First-principles data

HSE06 gives the Ti_Zr-Ge_Zr associate in baddeleyite (ZrO2) (charge +1, spin 1/2, about C1 symmetry, nucleus: Zr with 7 O at 2.02 to 2.32 Å, 2.23 Å from the atom with the most spin) (remark: a lower, rearranged state exists; the isotropic part is numerically unsure by about 3 MHz; the isotropic part lacks core polarization) an A(⁹¹Zr) principal value (smallest in magnitude) of 5.73 MHz, an A(⁹¹Zr) principal value (middle in magnitude) of 7.78 MHz and a ⁹¹Zr principal hyperfine coupling constant of largest magnitude of 8.16 MHz.